The reaction O-H* + MoF6 → O-MoF5* + HF at a full inhibitor layer of butylphosphonic acid (bound by BuPO3H2 + OH* → PC4H10O3* + H2O; 3.4 per nm²), less one molecule per cell, on amorphous SiO2 with 4.1 OH per nm² (1.45 nm² cell, gas at 10 Pa) was studied in transition-state theory on rev-vdW-DF2//r2SCAN+rVV10 (remark: not checked against measurements; an unconfirmed saddle; one patch of a glass that a learned potential made; the slab has a lower form; with estimated vibrations), where its log10 k_fwd (k_fwd in s⁻¹, adsorbed reactant) at 400 °C equals 2.6. The reaction [O]* + MoCl5 → Cl* + [O]MoCl4* at a full inhibitor layer of pivalic acid (bound by tBuCOOH → C5H9O* + O* + ½ H2; 2.6 per nm²) on pristine Mo(110) (surface cell area 1.54 nm², p = 10 Pa) was studied in transition-state theory on optB88-vdW//r2SCAN+rVV10 (remark: not checked against measurements; from a constrained structure, not a true saddle; the adsorbed precursor is ionized, so this holds only at about one per cell; the rate leaves out the wait in a deeper state, so may be far too fast; the top may be a constrained point on the way into the layer; with estimated vibrations), where its log10 k_fwd (k_fwd in s⁻¹, adsorbed reactant) at 400 °C equals 9.0. The reaction [C4H9S]* + Ru(EtCp)2 → EtCp* + [C4H9S]Ru(EtCp) (Ru(EtCp)2 = bis(ethylcyclopentadienyl)ruthenium) at a full inhibitor layer of butanethiol (bound by BuSH + OH* → C4H9S* + H2O; 3.3 per nm²), less one molecule per cell, on amorphous HfO2 with 6.7 OH/nm² (surface cell area 1.19 nm², p = 10 Pa) was studied in transition-state theory on HSE06-D3(BJ)//r2SCAN+rVV10 (remark: not checked against measurements; a lower path may exist; from a constrained structure, not a true saddle; one patch of a glass that a learned potential made; the constraint may raise the top; the true top may be higher; with estimated vibrations), where its log10 k_fwd (k_fwd in s⁻¹, adsorbed reactant) at 250 °C equals -26.5. Within transition-state theory on optB88-vdW//r2SCAN+rVV10, the reaction HfCl4 → HfCl3* + Cl* at a full inhibitor layer of benzaldehyde (bound by benzaldehyde → C7H5O* + ½ H2; 2.0 per nm²), less one molecule per cell, on bare W(110) (1.48 nm² cell, gas at 10 Pa) (remark: not checked against measurements; with estimated vibrations) is found to have a log10 k_fwd (k_fwd in s⁻¹, adsorbed reactant) at 250 °C of 11.6. The reaction Ru(C6H6)(chd) → Ru(C6H6)* + chd (Ru(C6H6)(chd) = (benzene)(1,3-cyclohexadiene)ruthenium) at a full inhibitor layer of acetic acid (bound by AcOH + NH2* → C2H3O2* + NH3; 4.3 per nm²) on amorphous Si3N4 with surface densities of 4.3 NH2 and 4.3 NH per nm² (surface cell area 1.16 nm², p = 10 Pa) was studied in transition-state theory on optB88-vdW//r2SCAN+rVV10 (remark: not checked against measurements; from a constrained structure, not a true saddle; its edge-sharing tetrahedra may be unusually reactive; one patch of a glass that a learned potential made; the constraint may raise the top; the slab has a lower form; the true top may be higher; with estimated vibrations), where its log10 k_fwd (k_fwd in s⁻¹, adsorbed reactant) at 250 °C equals -22.5. Within transition-state theory on rev-vdW-DF2//r2SCAN+rVV10, the reaction SiMe2(tBu)(NMe2) → SiMe2(tBu)* + NMe2* (SiMe2(tBu)(NMe2) = (tert-butyl)(dimethylamino)dimethylsilane) on pristine Cu(111) (surface cell area 0.88 nm², p = 10 Pa) (remark: this method missed its lab check on sticking probabilities; with estimated vibrations) is found to have a log10 k_fwd (k_fwd in s⁻¹, adsorbed reactant) at 250 °C of -8.1. Within transition-state theory on HSE06-D3(BJ)//r2SCAN+rVV10, the reaction O-H* + MoO2Cl2 → O-MoO2Cl* + HCl at a full inhibitor layer of ethanol (bound by EtOH + OH* → C2H5O* + H2O; 5.4 per nm²) on amorphous Al2O3 with 7.2 OH per nm² (1.11 nm² cell, gas at 10 Pa) (remark: not checked against measurements; one patch of a glass that a learned potential made; the slab has a lower form; with estimated vibrations) is found to have a log10 k_fwd (k_fwd in s⁻¹, adsorbed reactant) at 400 °C of 8.7. Within transition-state theory on rev-vdW-DF2//r2SCAN+rVV10, the reaction [C6H17N2Si]* + Hf(OtBu)4 → OtBu* + [C6H17N2Si]Hf(OtBu)3* (Hf(OtBu)4 = tetrakis(tert-butoxo)hafnium) at a full inhibitor layer of bis(dimethylamino)dimethylsilane (bound by SiMe2(NMe2)2 → SiC6H17N2* + ½ H2; 1.9 per nm²) on bare Ru(0001) (1.57 nm² cell, gas at 10 Pa) (remark: not checked against measurements; a structure isn't fully relaxed; from a constrained structure, not a true saddle; with estimated vibrations) is found to have a log10 k_fwd (k_fwd in s⁻¹, adsorbed reactant) at 250 °C of -29.7. The reaction BuSH → SH* + C4H9* (BuSH = butanethiol) on bare Ta(110) (1.23 nm² cell, gas at 10 Pa) was studied in transition-state theory on rev-vdW-DF2//r2SCAN+rVV10 (remark: this method missed its lab check on sticking probabilities; a lower path may exist; with estimated vibrations), where its log10 k_fwd (k_fwd in s⁻¹, adsorbed reactant) at 250 °C equals 6.9. The reaction Mo(cht)(CO)3 → C10H7MoO3* + H* (by C-H scission, on the surface's metal atoms; Mo(cht)(CO)3 = tricarbonyl(cycloheptatriene)molybdenum) at a full inhibitor layer of butylphosphonic acid (bound by BuPO3H2 → PC4H10O3* + ½ H2; 5.6 per nm²), less one molecule per cell, on bare TiN(100) surface (surface cell area 1.78 nm², p = 10 Pa) was studied in transition-state theory on optB88-vdW//r2SCAN+rVV10 (remark: not checked against measurements; from a constrained structure, not a true saddle; its electronic state is in doubt; with estimated vibrations), where its log10 k_fwd (k_fwd in s⁻¹, adsorbed reactant) at 250 °C equals -31.0. Within transition-state theory on HSE06-D3(BJ)//r2SCAN+rVV10, the reaction O-[C3H9Si]* + MoCl5 → O-MoCl4* + [C3H9Si]Cl at a full inhibitor layer of (dimethylamino)trimethylsilane (bound by SiMe3(NMe2) + H* → SiC3H9* + C2H7N; 2.7 per nm²), less one molecule per cell, on amorphous WO3 surface bearing 4.1 OH groups per square nanometer, a model of the native oxide on W metal (surface cell area 1.46 nm², p = 10 Pa) (remark: not checked against measurements; an unconfirmed saddle; one patch of a glass that a learned potential made; with estimated vibrations) is found to have a log10 k_fwd (k_fwd in s⁻¹, adsorbed reactant) at 400 °C of -11.3. Within transition-state theory on rev-vdW-DF2//r2SCAN+rVV10, the reaction O-H* + Ru(C6H6)(chd) → O-Ru(chd)(C6H6·H)* (Ru(C6H6)(chd) = (benzene)(1,3-cyclohexadiene)ruthenium) on Cu2O(100) with 5.6 bridging OH/nm² (model of native copper oxide) (surface cell area 1.43 nm², p = 10 Pa) (remark: this method missed its lab check on sticking probabilities; a lower path may exist; with estimated vibrations) is found to have a log10 k_fwd (k_fwd in s⁻¹, adsorbed reactant) at 250 °C of -4.4.